An ordered alloy with Rh on 1 of 16 Ru sites in Ru (P63/mmc) (neutral Ru15Rh cell of symmetry P-6m2, in tension along [0001], other stresses relaxed) was studied in r²SCAN, where its strain energy (at 10.9% tensile strain) equals 228.4 meV/atom, its strain energy (at 12.5% tensile strain) equals 279.9 meV/atom and its strain energy (at 15% tensile strain) equals 359.1 meV/atom. ZrO2 (zirconium oxide) (P4_2/nmc) (tetragonal phase, tensile loading in the [110] direction, all other stress components relaxed) was studied in r²SCAN (remark: past the first instability in r2SCAN), where its strain energy (at 50% tensile strain) equals 2315.1 meV/atom, its strain energy (at 52.5% tensile strain) equals 2489.8 meV/atom and its strain energy (at 55% tensile strain) equals 2659.2 meV/atom. Within r²SCAN, ZrSi2 (zirconium disilicide) (Cmcm) (C49 structure, axes c < a < b, in tension along [001], other stresses relaxed) (remark: past the first instability in r2SCAN) is found to have a strain energy (at 25% tensile strain) of 463.5 meV/atom and a strain energy (at 27.5% tensile strain) of 530.2 meV/atom. Within r²SCAN, an ordered alloy with Ag on 1 of 16 Cu sites in Cu (Fm-3m) (neutral Cu15Ag cell of symmetry Im-3m, in tension along [110], other stresses relaxed) is found to have a strain energy (at 1% tensile strain) of 0.5 meV/atom, a strain energy (at 2.5% tensile strain) of 2.9 meV/atom, a strain energy (at 5% tensile strain) of 9.6 meV/atom, a strain energy (at 6.2% tensile strain) of 13.6 meV/atom, a strain energy (at 7.5% tensile strain) of 17.7 meV/atom and a strain energy (at 8.1% tensile strain) of 19.8 meV/atom.